DFT (PBEsol) gives AlGa2N3 (Cc) (-0.5% uniaxial strain along [100]) a longest center-to-vertex distance in the Ga coordination polyhedron of 1.954 Å and a mean ε_trans of 0.125 %. DFT (PBE) gives Ga2InN3 (Cm) (-1% biaxial strain in the (100) plane) a longest center-to-vertex distance in the Ga coordination polyhedron of 2.061 Å and an εzz (z normal to the (100) plane) of 0.510 %. DFT (PBE) predicts that Y2Ga2AlInN6 (P1) (-0.8% biaxial strain in the (001) plane) has a longest center-to-vertex distance in the Ga coordination polyhedron of 2.026 Å and an εzz (z normal to the (001) plane) of 0.690 %. DFT (PBEsol) predicts that As3Ga5InP3 (Pm) (+3% uniaxial strain along [001]) has a longest center-to-vertex distance in the Ga coordination polyhedron of 2.485 Å and a mean ε_trans of -0.758 %. DFT (PBEsol) predicts that Al4GaSb5 (Imm2) (+0.75% biaxial strain in the (100) plane) has a longest center-to-vertex distance in the Ga coordination polyhedron of 2.664 Å and an εzz (z normal to the (100) plane) of -0.465 %. DFT (PBE) gives GaAl2P3 (Cm) (+4.5% uniaxial strain along [001]) a longest center-to-vertex distance in the Ga coordination polyhedron of 2.467 Å and a mean ε_trans of -0.725 %. DFT (PBEsol) predicts that AsGa5P2Sb2 (Cm) (-4.5% uniaxial strain along [001]) has a longest center-to-vertex distance in the Ga coordination polyhedron of 2.630 Å and a mean ε_trans of 0.983 %. DFT (PBE) gives AlAs2Ga3In4P6 (Pm) (-2.4% biaxial strain in the (001) plane) a longest center-to-vertex distance in the Ga coordination polyhedron of 2.428 Å and an εzz (z normal to the (001) plane) of 1.222 %.